Computed values

Cu₃AsS₄ (Pc)
functional: WC
density of electronic states g(E) within roughly 0.4 eV on either side of the Fermi level: 0.606 states/eV per atom